With DFT-LDA, we obtain for titanium orthosilicate [Cmmm, No. 65] (fixed SnSiO4 cell) an average nearest-neighbour interatomic distance of 1.863 Å and an average Ti-site bond length (6 nearest neighbors) of 1.981 Å.
Calculations on PbSnO2Te [I4mm, No. 107] with SevenNet-l3i5 (machine-learned potential) yield a Voigt–Reuss–Hill shear modulus of 16.11 GPa, a VRH-averaged elastic modulus E of 43.02 GPa, an elastic stiffness c11 of 94.86 GPa, an elastic stiffness c12 of 79.21 GPa, an elastic stiffness c13 of 17.31 GPa and an elastic stiffness c33 of 42.81 GPa.
Calculations on Mo2S3Te [Pmn21] with PBE+D3(BJ) yield a cell volume per atom of 19.0 Å3/atom.
With DFT-LDA, we obtain for GaAlTeO6 [P-421m] (remark: doubtful: it includes the strain energy of another functional's geometry) an E_form of -2.24 eV/atom.
With PBE+D3, we obtain for K4Ga4SSe7 [P3m1, No. 156] (external pressure of 2 GPa) an electronic density of states near the Fermi level (within about 0.4 eV) of 0.812 states/eV per atom.
With optB88-vdW, we obtain for GeSiO4 [Cmmm] a cell volume per atom of 8.9 Å3/atom.
Calculations on magnesium oxide [Fm-3m, No. 225] (+2% [111] uniaxial strain) with DFT (PBEsol) yield a directionally averaged hole effective mass (harmonic mean) of 0.848 m_e, an E_strained − E_unstrained of 3.706 meV atom⁻¹ and a uniaxial stress σ (positive in tension) of 6.697 GPa.
With RPBE, we obtain for NaMnO2 [P-1] (at 4.5 GPa) a net magnetization of 0.00 Bohr magnetons per atom.